Simulation summary

Crystal & Symmetry & Case & Functional & Result \\
\hline
C$_{16}$H$_{30}$Si$_2$ & P$\bar{1}$ & under an applied pressure of 0.5 GPa & r2SCAN+D4 & calculated band gap 3.9 eV \\
Ga$_2$SSe$_2$ & R3m & - & optB88-vdW & density of states within about 0.2 eV of the Fermi level 0.249 states/eV per atom \\
InSiTe$_3$ & P$\bar{3}$1m & - & rev-vdW-DF2 & median energy of the optical transitions 2.694 eV \\
CsSnBr$_3$ & P4/mbm & +3% (001) biaxial strain & HSE06 & strain normal to the (001) plane -1.329 % \\